DFT results

Formula & Symmetry & Functional & Formation energy [eV/atom] \\
\hline
strontium copper germanide (SrCuGe) & P6_3/mmc, #194 & r²SCAN+rVV10 & -0.46 \\
Th-Ni-Pb compound ThNiPb & F-43m, #216 & r²SCAN & -0.57 \\
Ba-Tl-Sn compound BaTlSn & P3m1, #156 & r²SCAN & -0.58 \\
LiSrP & P4/nmm & r²SCAN & -1.15 \\